Calculated properties

When an interstitially incorporated N2 molecule in amorphous indium-zinc oxide (In:Zn molar ratio of 1:5) (Fermi level at the conduction band minimum, against N2 gas) is calculated with DFT-HSE06 (remark: a learned potential made the glass; not checked against measurements; without dispersion), the s.d. of the q = 0 defect formation energy (DFE) among sites next to voids is 0.49 eV.